{"formula": "hexagonal GaSr3N3", "sg": "P63/m, no. 176", "xc": "the study of doping limits (r2SCAN, against HSE06's band edges)", "p-type doping limit above the valence-band top [eV]": 1.01, "n-type doping limit below the conduction-band bottom [eV]": -1.60}
{"formula": "TiC electrode on a dielectric bilayer of 1.8 nm HfO2 and 0.74 nm SiO2 with 1 scandium, 1 nitrogen and 4 platinum atoms in the capping, oxygen and contact planes respectively", "xc": "LDA", "threshold voltage [V]": 1.18, "channel charge [10¹²/cm²]": 7.44e-09, "effective work function [eV]": 5.38, "work of separation [J/m²]": 3.06}